Calculated properties

[GGA-PBEsol] Li2NbBiO6 (space group R-3): bulk modulus = 127 GPa
[GGA-PBE] NbMoN2 (11-20) surface (space group P63/mmc), 7.2 Å thick: density of states within about 0.2 eV of the Fermi level = 0.631 states/eV per atom
[HSE03] O'3-NaNiO2 (100) surface, 10.0 Å thick: calculated band gap = 1.6 eV
[HSE] beta-Sn3N4 (0001) surface (space group P63/m), 3.5 Å thick: electron affinity = 4.6 eV